Li2AgVS3Se in Cm / HSE (remark: doubtful: it includes the strain energy of another functional's geometry) / enthalpy of mixing ΔH_mix from the R3m end members Ag3VS3Se and Li3VS3Se: -12.74 meV atom⁻¹